Computed values

Q: What does a fit to the RPA's screening (on r2SCAN's bands) give for AlBO3 [C2/m]?
A: The inverse screening length μ is 1.57 Å⁻¹.